Computed values

| compound | space group | system | theory | remark | minimum C–C nearest-neighbor distance [Å] | smallest separation between any carbon atom and its nearest aluminum neighbour [Å] | smallest separation between any carbon atom and its nearest nickel neighbour [Å] | minimum Al–Al nearest-neighbor distance [Å] | smallest separation between any aluminum atom and its nearest nickel neighbour [Å] | minimum Ni–Ni nearest-neighbor distance [Å] |
|---|---|---|---|---|---|---|---|---|---|---|
| cubic nickel monoaluminide | Pm-3m | randomly placed interstitial C atoms, c = 6.1/100 per lattice site, initialized at the position found in a DFT site search | PBEsol | the interstitials may not be on their most stable site; many interstitials left their starting site; a cell changed shape, which a film might not allow; not fully relaxed | 2.76 | 1.88 | 1.83 | 2.54 | 2.30 | 2.47 |